Simulation summary

r2SCAN+rVV10 run on α-cristobalite SiO2(101) with 2.4 OSiMe3 and 2.4 OH per nm², etch step (*O)Si(CH3)3 + HF(g) + NH3(g) → *OH + NH3(g) + SiF(CH3)3(g) (HF breaking the last Si-O back bond, with NH3 as the proton's relay), 1.63 nm² cell finished: lower bound on the transition state's imaginary frequency = 229 cm-1